rhombohedral lutetium oxychloride (LuOCl) [R-3m, rhombohedral] by r2SCAN+rVV10 shifted to the HSE06 gap → n⊥c (λ = 589 nm) 1.92, real part of the refractive index for E ∥ c at 589 nm 1.90
triclinic CsBi2Br7 [P-1, triclinic] by r2SCAN+rVV10 shifted to the HSE06 gap → real part of the refractive index at 589 nm with the electric field 21° off the a axis 2.26, refractive index n for 589 nm light polarised almost normal to the a–b plane 2.28, refractive index n at 34° from [010] (λ = 589 nm) 2.29
orthorhombic BaSrMnSe3 [Cmcm, orthorhombic] by r2SCAN+rVV10 shifted to the HSE06 gap → real part of the refractive index for E ∥ a at 589 nm 2.43, b-axis refractive index at 589 nm 2.37, real part of the refractive index for E ∥ c at 589 nm 2.41
AgCuSe [Pnma] by r2SCAN shifted to the HSE06 gap → real part of the refractive index for E ∥ a at 589 nm 3.52, b-axis refractive index at 589 nm 3.70, real part of the refractive index for E ∥ c at 589 nm 3.61